First-principles data

HSE06+D3(BJ) predicts that Se substituting for Br in Zr2Br3Cl3 [P-62m] (1 in 9) (remark: doubtful) has a calculated widest gap near the Fermi level of 0.473 eV.